With r2SCAN molecular dynamics, we obtain for the recoil ejection of SiCl from the surface of Si(111), with one H on each top Si atom, then modified (added HCl: 0.9 per nm²) (kick along the outward normal to the group SiCl as a whole, which has 3 Si-Si bonds to the surface and whose Si lies 2.24 Å below the highest atom, 1.15 nm² cell at 0 K, one trajectory after a recoil of 9.623 eV) a normal component of the SiCl kinetic energy after 9.68 fs of 8.70 eV, a normal component of the SiCl kinetic energy after 20.16 fs of 6.52 eV, a normal component of the SiCl kinetic energy after 33.91 fs of 3.99 eV, a normal component of the SiCl kinetic energy after 49.29 fs of 2.62 eV, a normal component of the SiCl kinetic energy after 69.09 fs of 1.66 eV and a normal component of the SiCl kinetic energy after 93.29 fs of 0.99 eV. With r2SCAN molecular dynamics, we obtain for the recoil ejection of SiCl from the surface of Si0.5Ge0.5(100)-(2×1), with one Cl on each dimer atom (kick along the outward normal to the group SiCl as a whole, which has 3 Si-Ge bonds to the surface and whose Si lies 2.03 Å below the highest atom, 1.22 nm² cell at 0 K, one trajectory after a recoil of 7.69 eV) a normal component of the SiCl kinetic energy after 125.2 fs of 1.18 eV, a normal component of the SiCl kinetic energy after 150.55 fs of 1.00 eV and a normal component of the SiCl kinetic energy after 179.85 fs of 0.87 eV.